First-principles data

## AcGaNpO6 [P312]
r²SCAN results
electron band mass: 7.50 mₑ

## triclinic CuMoO4 [P-1]
r²SCAN results
electron band mass: 6.30 mₑ